Within r2SCAN+rVV10, Mn substituting for Fe in TaRuFeAl (space group F-43m) (1 in 8) (remark: doubtful: the moment doesn't fit the electron count, so bands are partly filled on this k-mesh) is found to have a net μ_spin per cell of 0.778 μ_B and a maximum local spin moment of 0.734 μ_B.

Within r2SCAN meta-GGA, a neutral Al-on-Ca antisite in CaScPt2Al (space group I-4m2) (25-atom cell, from the pure elements) is found to have an E_form of 1.62 eV.

the Ca2MgPt2 (100) surface (space group Immm) (4.3 Å film) was studied in DFT (PBEsol), where its workfunction equals 3.28 eV.

Within r2SCAN+D3(BJ), the point defect V_Bi^× (site 1 of 2) in InBi4Te7 (space group P-3m1) (36-atom cell, from the pure elements) is found to have an E_form of 0.78 eV.